Calculated properties

r2SCAN+SOC gives Fe3Ni12Ge in P4/mmm a magnetocrystalline anisotropy constant of -0.092 MJ/m³ and a magnetocrystalline energy of -0.0072 meV per magnetic atom.
r2SCAN+SOC gives Na2GaVF8 in Cmmm a magnetocrystalline anisotropy constant of 0.060 MJ/m³ and a magnetocrystalline energy of 0.056 meV per magnetic atom.
r2SCAN+SOC predicts that Mg2Co3Sn in R-3m has a magnetocrystalline anisotropy constant of -0.066 MJ/m³ and a magnetocrystalline energy of -0.013 meV per magnetic atom.
r2SCAN+SOC predicts that YCo2Ga in Pmma has a magnetocrystalline anisotropy constant of 0.15 MJ/m³ and a magnetocrystalline energy of 0.031 meV per magnetic atom.